First-principles data

According to transition-state theory on r2SCAN+rVV10 (no better than guessing on published processes), the initial uptake of bis(ethylcyclopentadienyl)ruthenium with no inhibitor on bare Ru(0001) versus aminated monoclinic HfO2(001), with 3.8 bridging NH2 and 3.8 bridging OH per nm² (precursor pressure at the surface 10 Pa) (remark: this method missed its lab check on sticking probabilities; first steps on ideal surfaces, not a film's selectivity; the slab has a lower form; this approach missed its lab check on selectivity; uptake on Ru(0001) may be too high; uptake on nitrided HfO2 may be too high) has a log10 of the uptake rate on Ru(0001) over that on nitrided HfO2 (150 °C) of 20.6, a log10 of the uptake rate on Ru(0001) over that on nitrided HfO2 (250 °C) of 17.6 and a log10 of the uptake rate on Ru(0001) over that on nitrided HfO2 (350 °C) of 15.5.